DFT results

Ca₄GeN₄ [P2₁/c], nickel-for-germanium substitution (NiGe), at the chemical potential limit most favorable to the defect | r²SCAN with HSE06 band edges | defect formation energy at the valence band maximum (q = +2) 0.45 eV
CaY2ZrO6 [R3], Co on Zr's site, in the growth that favours it most | r²SCAN with HSE06 band edges (remark: further charges may be stable) | defect formation energy at the valence band maximum (q = +3) -0.06 eV | defect formation energy at the valence band maximum (q = +2) -0.64 eV | defect formation energy at the valence band maximum (q = +1) 0.23 eV